Simulation summary

monoclinic zirconia, hydrogen interstitial defect neighboring a native oxygen interstitial, charge 0, spin 1/2, about C1 symmetry, nucleus: H with 1 O at 0.97 Å and 1 Zr at 2.54 Å, part of the defect, 2.31 Å from the atom with the most spin by r2SCAN on HSE06 geometries (remark: this charge is never the stable one) -> ¹H isotropic hyperfine coupling constant -18.9 MHz, ¹H dipolar hyperfine coupling T (A∥ = a_iso + 2T) 13.7 MHz, spin density integrated over the atom's Voronoi cell 0.003 electrons
monoclinic HfO2 [P21/c], Cd on Hf's site by hybrid DFT (HSE06) -> minimum Cd–O interatomic distance in charge state +2 2.11 Å, Δr(Cd) from the lattice site, q = +2 0.24 Å, minimum Cd–O interatomic distance in charge state +1 2.20 Å, Δr(Cd) from the lattice site, q = +1 0.30 Å, minimum Cd–O interatomic distance in charge state 0 2.15 Å, Δr(Cd) from the lattice site, q = 0 0.20 Å